Task: estimate the harmonic transition-state theory on RPBE//rev-vdW-DF2 result for the surface dissociation step IrF2* + * → IrF* + F* on Al/Ir-terminated IrAl(110) (remark: the surface itself rearranges).
Answer: log10 of the forward rate coefficient in s⁻¹ at 200 °C 8.2, log10 of the forward rate coefficient in s⁻¹ at 300 °C 9.1, log10 of the forward rate coefficient in s⁻¹ at 400 °C 9.7 and log10 of the reverse rate constant in s⁻¹ at 300 °C, per site at unit coverages 2.4

Task: estimate the HSE06 result for As substituting for Mg in MgO (charge +1).
Answer: As self-force constant (same in all directions) 15.1 eV/Å²

Q: What does PBEsol give for perovskite SrHfO3 (1 V_Sr + 2 H_i, 8-f.u. supercell) (lowest arrangement found, stress-free, space group Pm) (remark: not checked against measurements)?
A: The min. optical phonon freq. at Γ (41 atoms/cell, no NAC) is 58 cm^-1 and the highest Γ-point optical phonon frequency (41-atom cell, without LO-TO splitting) is 3577 cm^-1.

Q: What does PBEsol ΔSCF on r2SCAN+rVV10 geometries give for an O atom (in C6H15O3Ti; bonded to H and Ti; accepting an H bond from O, donating an H bond to O) of the adsorbed product of the step O-Ti(OiPr)3* + H2O → O-Ti(OH)(OiPr)2* + iPrOH (earlier: Ti(OiPr)4 binds at O-H and loses OiPr as iPrOH) on hydroxyl-covered anatase TiO2(001) with a terminal OH density of 4.7 × 10¹⁴ cm⁻² (coverage 0.78 per nm²) (remark: its lab check passed, but had no case like this; the real surface's full reconstruction is left out; the product may have lower forms)?
A: The O 1s core ionization energy (relative to the vacuum level of the surface with no adsorbate, calibrated using one experimental peak) is 536.78 eV and the oxygen 1s core-electron binding energy shift (ΔCEBE) from the same level in the substrate is 1.09 eV.

Task: estimate the r2SCAN result for titanium at the commensurate interface between Cu(111) and the Ta-terminated (0001) surface of trigonal Ta2N (substituting on the most compressed Cu site, one solute atom per 0.72 nm², matched at 13:9 surface cells, rotated by 13.9°, Ta2N strained by -1.2% and -1.2%) (remark: not checked against measurements; an idealized interface, with no sites tried inside the Ta2N).
Answer: E_seg vs. substitutional solute in bulk Cu (E_seg < 0: segregation favored) -0.01 eV

Task: estimate the rev-vdW-DF2//r2SCAN+rVV10 result for the reaction Al* + 3 F* + SiBr4(g) → Al vacancy + AlF2Br(g) + SiFBr3(g) at a top Al atom (originally bonded to 5 F) on amorphous AlF3 (1.39 nm² cell) (remark: r2SCAN+rVV10 missed its lab check on which materials etch; one site of one small amorphous model).
Answer: overall energy of reaction per atom etched 3.45 eV

Task: estimate the LAK on r2SCAN geometries result for Si3Ge (P-4m2) containing 1.5×10²¹ Ga atoms/cm³ in place of 4.17% of the Si atoms (ordered alloy, periodic array of neutral dopants, site beside 2 Si and 2 Ge, at the undoped r2SCAN lattice, site symmetry mm2, no spin-orbit coupling) (remark: the same calculation in HSE06 missed its lab check; another form is close in energy, and other methods may prefer it).
Answer: optical effective mass m*_opt (undoped host, rigid bands, same hole concentration) 0.389 m₀ and unscreened plasma energy of the undoped host in the rigid-band approximation at the same hole concentration 2.31 eV

Q: What does ωB97M-V//ωB97X-D3(BJ) give for the gas-phase dissociation AlCpH⁻ (rearranged) → AlH + Cp⁻ (remark: not checked against measurements)?
A: The dissociation energy at 0 K is 1.44 eV.

Q: What does transition-state theory on rev-vdW-DF2//r2SCAN+rVV10 give for the reaction O-H* + HfCl4 → O-HfCl3* + HCl at a full inhibitor layer of aniline (bound by aniline + OH* → C6H6N* + H2O; 4.5 per nm²), less one molecule per cell, on amorphous Al2O3 with 7.2 OH per nm² (1.11 nm² cell, gas at 10 Pa) (remark: not checked against measurements; a higher saddle may lie on the way; from a constrained structure, not a true saddle; one patch of a glass that a learned potential made; the slab has a lower form; with estimated vibrations)?
A: The Arrhenius parameter E_a for the rate constant from the adsorbed state at 250 °C is 0.95 eV, the log10 of the rate constant from the adsorbed state in s⁻¹ at 250 °C is 4.0 and the lg of the reactive collision probability at the surface at 250 °C is -3.2.

Q: What does HSE06 give for In on Zr's site in ZrSiO4 in I41/amd (remark: a lower state may be missing; the host's gap may be too narrow; not checked against measurements)?
A: The transition level ε(1-/1+) measured from the VBM is 0.53 eV and the transition level ε(1-/1+) measured down from the CBM is 5.92 eV.

Q: What does HSE06 on r2SCAN geometries give for an O atom (bonded to 1 In, 1 Ga and 1 Zn; to 2 In, 1 Ga and 1 Zn without the defect; 2.94 Å from the defect) at an O vacancy holding two H (charge +2; as one H on metal and a hydroxyl; the missing O was bonded to 1 In and 2 Ga; nearest metals Ga at 1.7 Å, In at 2.2 Å, Ga at 2.5 Å, Zn at 3.0 Å and Ga at 3.5 Å) in InGaZnO4 in a low-density amorphous state at 5.53 g/cm³ (remark: such values missed their lab check; a learned potential made the glass)?
A: The ¹⁷O quadrupolar coupling constant C_Q is 4.40 MHz.

Task: estimate the RPBE result for a single Cu adatom at a close-packed step, with Al in every second site of its edge, of Cu(100) (remark: the same calculation in r2SCAN+rVV10 missed its lab check on metal adatoms; the added element's arrangement is assumed).
Answer: E_ad at the lower side of the step edge (isolated-atom reference, negative = stable) -2.815 eV